Q: What does r2SCAN+rVV10 give for a shorted capacitor of polar (Pca21) Hf0.5Zr0.5O2 (111) between Ag(111) electrodes (6 cation planes thick, ordered alloy, fcc Ag strained to fit the film, abrupt single-domain model, polarization counted from cubic fluorite) (remark: not checked against measurements)?
A: The mean out-of-plane polar shift between the cation and anion sublattices in the bulk is 0.17 angstrom.

Q: What does a collision-limit estimate on ωB97M(2)//PBE0-D3(BJ) give for the gas-phase reaction ZnCl(NEtMe) → Zn(NEtMe) + Cl (remark: not checked against measurements)?
A: The log10 of an upper bound on the high-pressure rate constant in s⁻¹ at 200 °C is -32.7, the log10 of an upper bound on the high-pressure rate constant in s⁻¹ at 300 °C is -24.0 and the log10 of an upper bound on the high-pressure rate constant in s⁻¹ at 400 °C is -17.8.

Task: estimate the RPBE ΔSCF on r2SCAN+rVV10 geometries result for a surface Ir atom (bonded to 9 Ir, and to O of the adsorbate; level with the adsorbate-free surface's top heavy atom) beside intact adsorbed N2O on bare Ir(111) (coverage 0.98 per nm²) (remark: at best metastable, as a reacted form is lower).
Answer: Ir 4f7/2 core-level binding energy relative to E_F (calibrated against one experimental peak) 60.74 eV and XPS chemical shift of Ir 4f7/2 from the substrate component -0.06 eV

Task: estimate the PBEsol on HSE06 geometries result for a vacancy of Si in zinc-blende SiGe (F-43m) (an ordered alloy, charge -3, spin 1/2, about C2v symmetry, nucleus: Ge with 4 Si at 2.40 to 2.41 Å, 4.16 Å from the atom with the most spin, mean of 4 alike) (remark: the isotropic part lacks core polarization).
Answer: isotropic hyperfine coupling A_iso of the ⁷³Ge nucleus -5.63 MHz and ⁷³Ge anisotropic hf coupling A_aniso (A∥ = A_iso + 2A_aniso) -0.88 MHz

Q: What does TASK give for hexagonal B2LuRu3 (P6/mmm) (remark: not checked against measurements; the lattice has imaginary phonons at 295 K in one or more functionals)?
A: The ρ₀λ product along a (constant mean free path approximation) is 13.3 ×10⁻¹⁶ Ω m², the ρ₀λ product along c (constant mean free path approximation) is 8.18 ×10⁻¹⁶ Ω m² and the direction-averaged ρ₀λ product (constant mean free path approximation) is 11.0 ×10⁻¹⁶ Ω m².

Task: estimate the DD-PBE0 on r2SCAN geometries result for beryllium interstitial in amorphous SiO2 (charge state +2, E_F at midgap, averaged over the lowest-energy site of each cell) (remark: not checked against measurements; a learned potential made the glass).
Answer: solution energy relative to an isolated Be atom -3.83 eV

Q: What does HSE06 give for As on the Zr site in monoclinic zirconium dioxide (charge 0, spin 1/2, about C1 symmetry, nucleus: As with 4 O at 1.78 to 2.15 Å, part of the defect and with the most spin) (remark: this charge is never the stable one; the isotropic part lacks core polarization; in a test radical the isotropic part was over 25% off the all-electron value)?
A: The Fermi contact hyperfine constant of ⁷⁵As is 4739 MHz and the axial hyperfine interaction parameter b for ⁷⁵As (where A∥ = a + 2b) is 96.1 MHz.

Task: estimate the r2SCAN+rVV10 result for HfCl4 adsorbed on amorphous Al2O3 with 7.2 F per nm² (coverage 0.90 per nm², reacted: split into HfCl3 (on F and O) and Cl (on Al), 1 Hf-Cl bond opened) (remark: not checked against measurements; one small patch, and a learned potential made the glass; the surface is metastable, as it has a lower form; other products may be lower).
Answer: E_ads for reactive adsorption from the gas phase (negative if exothermic) -1.91 eV

Q: What does RPBE//rev-vdW-DF2 give for the reaction H2* → 2 H* on Ru(0001) precovered with 1.9 dmbd per nm² (1.59 nm² cell, dmbd: 2,3-dimethylbutadiene) (remark: an adsorbed state may be short-lived)?
A: The activation energy from the adsorbed reactant is 0.01 eV.

Q: What does HSE06 on r2SCAN+rVV10 geometries give for wurtzite Al0.75Sc0.25N co-doped with Zn on 8.33% of cation sites and O on 8.33% of anion sites (fully relaxed, single Al32Sc12Zn4N44O4 SQS) (remark: this method missed its lab check)?
A: The calculated electronic band gap (counting any defect levels) is 4.42 eV.

Task: estimate the r2SCAN+rVV10 result for polar orthorhombic (Pca21) Hf0.5Zr0.5O2 with Eu on 6.25% of the cation sites and compensating vacancies on 1.56% of the O sites (cell and ions relaxed to zero stress, single Hf15Zr15Eu2O63 SQS cell, single-domain state, 1 along the long axis, 3 along P measured from the fluorite phase) (remark: not checked against measurements).
Answer: elastic modulus C11 369 GPa, elastic modulus C22 377 GPa, elastic modulus C33 370 GPa, elastic modulus C23 124 GPa, elastic modulus C13 114 GPa and elastic modulus C12 146 GPa

Q: What does r2SCAN+rVV10 give for the removal of one surface atom as InBr3(g) on initially bare bixbyite In2O3(111), after replacing 3.4 O per nm² by 2 Br each (1.78 nm² cell) (remark: not checked against measurements; a rebuilt layer, which a real surface needn't reach; an upper bound)?
A: The energy required for removal at the least strongly held site found, any ligands being taken from the surface is 2.34 eV.